Hf5Ta2C7 (C2/m), substitutional nitrogen on the carbon site (site 4 of 4), 1 in 21; r2SCAN; lattice constant a: 5.605 Å; lattice constant b: 3.237 Å; lattice constant c: 18.63 Å; mean distance from the doped site to its 6 nearest neighbours: 2.309 Å; change in volume per atom: -0.314 %
Sr2CaBN3 (P4/mmm), (110) surface, 5.2 Å film; HISS; ionization energy: 3.4 eV
Y2Sc3In2N7 (R3m), substitutional zirconium on the scandium site (site 3 of 3), 1 in 9; optB88-vdW (remark: doubtful: it includes the strain energy of another functional's geometry); substitution energy: 0.2 eV
TiAl2 (I4_1/amd), neutral aluminum vacancy (next to 8 Al and 4 Ti), 24-atom cell, Ti-rich; TPSS (remark: doubtful: it includes the strain energy of another functional's geometry); formation energy: 1.5 eV